According to BEEF-vdW, BaMgCu2P2 (P-3m1) (ε_biax = -1% in the (11-20) plane) has a calculated Eg of 0.00 eV.
According to DFT-PBEsol, Sr2Ca2Ru4SiGe3 (I4mm) has an average DOS within approximately ±0.4 eV of the Fermi level of 0.455 states/eV per atom.
According to r2SCAN+rVV10, HfZrS4 (C2/c) has a lowest ω_opt(Γ) (< 0 if imaginary) of 58.48 1/cm.
At the SevenNet-0 (machine-learned potential) level, Ru3RhSn8 (P422) shows an aggregate shear-wave velocity VS of 1.593 km/s and a Debye temperature from elastic constants of 196.9 K.